Computed values

MgO (magnesium oxide) in Fm-3m, #225, gallium-lithium pair (GaMg–LiMg), charge +1, spin 1/2, about Cs symmetry, nucleus: Mg with 6 O at 2.00 to 2.22 Å, 2.22 Å from the atom with the most spin by r2SCAN on HSE06 geometries (remark: HSE06, which gave the structure, may spread the hole too far) → magnesium-25 quadrupole coupling constant eQV_zz/h 2.66 MHz, atomic spin population (Voronoi partitioning) 0.002 electrons